{"compound": "HNMe2 adsorbed on hydroxylated tetragonal SrTiO3(001), SrO-ended, with 3.3 OH that bridge two Sr and 3.3 lattice OH per nm²", "system": "coverage 0.83 per nm², intact", "method": "r2SCAN+rVV10", "remark": "the real surface's reconstruction is left out; the surface is metastable, as it has a lower form", "shortest bond from adsorbate N to surface Sr [angstrom]": 2.79, "d_min(H···O) for N-H···O hydrogen bonds donated by the adsorbate [angstrom]": 1.95, "largest change in N–H bond distance upon adsorption [angstrom]": 0.016}